Formula	Case	Method	Remark	Monolayer thickness d between the uppermost atoms of the uncoated substrate and of the molecules, neglecting H [Å]
TiO₂(101) (anatase, clean surface)	ordered monolayer of the phosphonic acid C6H6F9O3P (R-PO(OH)2 → RPO3H* + H*, R = 1H,1H,2H,2H-perfluorohexyl, H* on a surface anion), 3.45 molecules/nm², 2 per cell	rev-vdW-DF2	this kind of calculation missed its lab check	9.9
bare CoSi2(111), ending in a Si-Co-Si trilayer	ordered monolayer of the phosphonic acid C8H19O3P (R-PO(OH)2 → RPO3H* + ½ H2, R = octyl), 3.28 molecules/nm², 2 per cell	rev-vdW-DF2	this kind of calculation missed its lab check; includes a rearrangement of the surface	8.9
clean Au(111)	ordered monolayer of the sulfonic acid C6H6O3S (R-SO3H → RSO3* + ½ H2, R = phenyl), 3.43 molecules/nm², 1 per cell	rev-vdW-DF2	this kind of calculation missed its lab check; without the herringbone reconstruction	7.2
bare m-ZrO₂(001) surface	ordered monolayer of the thiol C10H5F17S (R-SH → RS* + H*, R = 1H,1H,2H,2H-perfluorodecyl, H* on a surface anion), 1.86 molecules/nm², 1 per cell	rev-vdW-DF2	this kind of calculation missed its lab check	8.2